formula  system  theory  remark  core-level O 1s binding energy (from the vacuum level of the adsorbate-free surface, calibrated to one measured line) [eV]  core-level O 1s binding-energy shift (relative to the substrate's own line) [eV]
amorphous SiO2 with 4.1 OH per nm²  surface O atom (bonded to Si, and to Si of the adsorbate; 0.3 Å below the adsorbate-free surface's top heavy atom; one of 2 alike) beside the adsorbed product of the step O-H* + O-SiMe2(NMe2)* → (O)2SiMe2* + HNMe2 (earlier: SiMe2(NMe2)2 binds at O-H and loses NMe2 as HNMe2), coverage 0.69 per nm²  PBEsol ΔSCF on r2SCAN+rVV10 geometries  its lab check passed, but had no case like this; one small patch, and a learned potential made the glass; the surface is metastable, as it has a lower form; the product may have lower forms  537.97  -0.19